Calculated properties

Substitutional copper on the boron site in zinc-blende BN (charge -1, spin 1/2, about Cs symmetry, nucleus: N with 3 B at 1.49 to 1.51 Å and 1 Cu at 1.81 Å, 1.81 Å from the atom with the most spin) was studied in DFT-HSE06, where its ¹⁴N principal hyperfine coupling constant (smallest in magnitude) equals 2.19 MHz, its principal component of A(¹⁴N) with the second-largest magnitude equals 2.28 MHz, its ¹⁴N hyperfine A-tensor eigenvalue with the largest absolute value equals 19.4 MHz and its core contribution to A_iso(¹⁴N) equals -5.14 MHz. A substitutional technetium impurity at the aluminum site (Tc_Al) in aluminium nitride (AlN) (charge +2, spin 1, about C3v symmetry, nucleus: N with 4 Al at 1.87 to 1.90 Å, 3.7 Å from the atom with the most spin, mean of 6 alike) was studied in DFT-HSE06, where its ¹⁴N principal hyperfine coupling constant (smallest in magnitude) equals 0.22 MHz, its principal component of A(¹⁴N) with the second-largest magnitude equals 0.32 MHz, its ¹⁴N hyperfine A-tensor eigenvalue with the largest absolute value equals 0.68 MHz and its core contribution to A_iso(¹⁴N) equals -0.08 MHz. The gallium–nitrogen complex (Ga_Al–N_O) in alpha-aluminium oxide (charge +2, spin 1/2, about C1 symmetry, nucleus: N with 1 O at 1.44 Å and 3 Al at 1.96 to 2.10 Å, part of the defect and with the most spin) was studied in DFT-HSE06, where its ¹⁴N principal hyperfine coupling constant (smallest in magnitude) equals -7.78 MHz, its principal component of A(¹⁴N) with the second-largest magnitude equals -8.51 MHz, its ¹⁴N hyperfine A-tensor eigenvalue with the largest absolute value equals 111 MHz and its core contribution to A_iso(¹⁴N) equals -39.3 MHz. A substitutional palladium impurity at the gallium site (Pd_Ga) in gallium mononitride (GaN) (charge -1, spin 1, about Cs symmetry, nucleus: N with 3 Ga at 1.87 to 1.91 Å and 1 Pd at 2.15 Å, 2.15 Å from the atom with the most spin, mean of 2 alike) was studied in DFT-HSE06, where its ¹⁴N principal hyperfine coupling constant (smallest in magnitude) equals 1.82 MHz, its principal component of A(¹⁴N) with the second-largest magnitude equals 3.38 MHz, its ¹⁴N hyperfine A-tensor eigenvalue with the largest absolute value equals 9.28 MHz and its core contribution to A_iso(¹⁴N) equals -2.73 MHz. Ir on Si's site in β-Si3N4 in P63/m (charge -1, spin 1, about Cs symmetry, nucleus: N with 2 Si at 1.66 Å and 1 Ir at 2.03 Å, 2.03 Å from the atom with the most spin, mean of 2 alike) was studied in DFT-HSE06 (remark: the ground state is unsure), where its ¹⁴N principal hyperfine coupling constant (smallest in magnitude) equals 3.30 MHz, its principal component of A(¹⁴N) with the second-largest magnitude equals 6.07 MHz, its ¹⁴N hyperfine A-tensor eigenvalue with the largest absolute value equals 11.1 MHz and its core contribution to A_iso(¹⁴N) equals -2.88 MHz. Ge on La's site next to N on O's site in hexagonal La2O3 in P-3m1 (charge +3, spin 1/2, on the O site with 4 La at a mean 2.39 Å, about C1 symmetry, nucleus: N with 1 O at 1.35 Å, 1 Ge at 1.91 Å and 2 La at 2.71 to 2.86 Å, part of the defect and with the most spin) was studied in DFT-HSE06, where its ¹⁴N principal hyperfine coupling constant (smallest in magnitude) equals -3.59 MHz, its principal component of A(¹⁴N) with the second-largest magnitude equals -6.51 MHz, its ¹⁴N hyperfine A-tensor eigenvalue with the largest absolute value equals 94.0 MHz and its core contribution to A_iso(¹⁴N) equals -33.1 MHz. Within DFT-HSE06, the nitrogen–yttrium complex (N_O–Y_Hf) in m-hafnium dioxide (charge -1, spin 1/2, on the O site with 4 Hf at a mean 2.20 Å, about C1 symmetry, nucleus: N with 3 Hf at 2.15 to 2.22 Å and 1 Y at 2.45 Å, part of the defect and with the most spin) (remark: this charge is never the stable one) is found to have a ¹⁴N principal hyperfine coupling constant (smallest in magnitude) of -18.8 MHz, a principal component of A(¹⁴N) with the second-largest magnitude of -19.4 MHz, a ¹⁴N hyperfine A-tensor eigenvalue with the largest absolute value of 90.0 MHz and a core contribution to A_iso(¹⁴N) of -36.7 MHz. Within DFT-HSE06, the boron–nitrogen complex (B_Si–N_O) in orthorhombic disilicon dinitride oxide (Si2N2O) in Cmc21 (charge +1, spin 1/2, about C1 symmetry, nucleus: N with 3 Si at 1.66 to 1.75 Å, 2.99 Å from the atom with the most spin) is found to have a ¹⁴N principal hyperfine coupling constant (smallest in magnitude) of 0.53 MHz, a principal component of A(¹⁴N) with the second-largest magnitude of 0.66 MHz, a ¹⁴N hyperfine A-tensor eigenvalue with the largest absolute value of 3.17 MHz and a core contribution to A_iso(¹⁴N) of -0.72 MHz.